Simulation summary

| compound | symmetry | functional | (ρλ)_max (worst transport axis) [×10⁻¹⁶ Ω m²] |
|---|---|---|---|
| Ba2Mg3Al | R-3m | r²SCAN | 21.9 |